DFT results

compound, system, method, remark, reaction energy of the ligand's uptake [eV]
"Sc2O3 (bixbyite), (111) surface, no adsorbates", "reaction Sc* + H(Me2amd)(g) → Sc(Me2amd)* + H* (on O) (Me2amd = N,N'-dimethylacetamidinate) at a top Sc atom (originally bonded to 5 O), lateral cell area of 1.67 nm²", ωB97M-V//r²SCAN+rVV10, not checked against measurements; a state may be metastable, -1.89